First-principles data

Crystal, Symmetry, System, Theory, Remark, Calculated band gap [eV]
Hf2Nb2WC5, R3m, "biaxial ε∥ = +0.8%, (0001) plane", TM, -, 0.00
NiCuAl2, P4/mmm, "(001)-plane biaxial strain: +2%, cell clamped out of plane", LDA, -, 0.00
LaAlO, P4/nmm, "biaxial ε∥ = +2%, (001) plane", OFR2, -, 0.00
CrCoFe6, I4/mmm, -, r2SCAN, doubtful, 0.00
W2CoAl3, R-3m, -, HSE06, -, 0.00
ordered Sn0.5Si3Ge2.5C, R3m, at 6 GPa, TM, -, 0.00
As2WTe3, P-3m1, cell parameters taken from As2SbTe3, rev-vdW-DF2, -, 0.00
Hf2Ni3CuAl2, P3m1, at 6 GPa, PBEsol, -, 0.00